First-principles data

Within PBE-D3, the N<sub>2</sub>/NaF(001) adsorption system at a substrate strain of −1% is found to have an adsorbate–site distance of 2.68 Å and a vacuum level shift of -0.029 eV.

the H<sub>2</sub>O/MgO(001) adsorption system at a substrate strain of +1% was studied in PBE-D3, where its adsorbate–site distance equals 2.22 Å and its vacuum level shift equals 0.15 eV.